Computed values

With r2SCAN meta-GGA, we obtain for Cu<sub>2</sub>HgS<sub>4</sub>Sn (space group I-42m, tetragonal) (P = 6 GPa) a change in volume of -6.841 %.
With r2SCAN meta-GGA, we obtain for NiRuSn<sub>2</sub>Sr (space group P4/nmm, tetragonal) a density of 7.418 g/cm³, a mean distance to the nearest neighbour of 2.764 Å, a lattice constant a of 4.569 Å, a lattice constant c of 10.40 Å and a mean distance from the Ru site to its 5 nearest neighbours of 2.679 Å.
With r2SCAN meta-GGA, we obtain for Ca<sub>2</sub>PtRh<sub>3</sub> (space group R-3m, rhombohedral) (P = 2.5 GPa) a change in volume of -1.686 %.
With vdW-DF-cx, we obtain for Ba<sub>3</sub>HfO<sub>9</sub>Sc<sub>2</sub> (space group P-3m1, trigonal) (+0.5% equibiaxial strain in (0001)) a calculated band gap of 0.00 eV.
Calculations on O<sub>6</sub>TeW (space group Cmmm, orthorhombic) with PBE0@PBE yield a calculated smallest direct gap of 3.571 eV.
With PET-OMAD-S (machine-learned potential), we obtain for CaCu<sub>4</sub>MgSb<sub>4</sub>Sr<sub>2</sub> (space group C2/m, monoclinic) a volume of 22.8 Å³ per atom.
With BLYP, we obtain for Cu<sub>2</sub>Ge<sub>4</sub>VZr (space group P4mm, tetragonal) a formation energy of -0.11 eV per atom.
With r2SCAN meta-GGA, we obtain for Ru2IrO6 (space group P-3m1) (-1.6% biaxial strain in the (0001) plane) a strain normal to the (0001) plane of 2.201 %.
Calculations on γ-O<sub>2</sub>Se (-1% equibiaxial strain in (001)) with r²SCAN+D3(BJ) (remark: doubtful) yield a mean electron effective mass of 0.93 electron masses.
With DD-r²SCANH, we obtain for CsCdCoH6 (space group P312) (at 3 GPa) (remark: doubtful: the k-points may have missed a band edge, or a crossing of bands) a calculated band gap of 4.28 eV.
With HSE06+D3, we obtain for AlGePS (space group P3m1, trigonal) a volume of 22.2 Å³ per atom.
Calculations on Co<sub>12</sub>Mo<sub>2</sub>TiW (space group P-6m2, hexagonal) with GGA-PBEsol yield a volume of 11.0 Å³ per atom.
Calculations on C<sub>50</sub>H<sub>56</sub>F<sub>4</sub>N<sub>4</sub>S<sub>2</sub> (space group P-1, triclinic) with PBEsol+D3(BJ) yield a calculated smallest direct gap of 0.374 eV.
With SCAN+rVV10, we obtain for B<sub>2</sub>F<sub>2</sub>O<sub>3</sub>Pb (space group P31m, trigonal) a mean electron effective mass of 0.98 electron masses.
Calculations on Ag<sub>3</sub>Li (space group Pm-3m, cubic) with GGA-PBEsol yield a density of 8.619 g/cm³, a mean distance to the nearest neighbour of 2.824 Å, a lattice constant a of 3.993 Å and a mean distance from the Li site to its 12 nearest neighbours of 2.824 Å.
With r²SCAN0, we obtain for FeO<sub>3</sub>Sc (space group P4mm, tetragonal) a net magnetic moment of 0.00 μB per atom.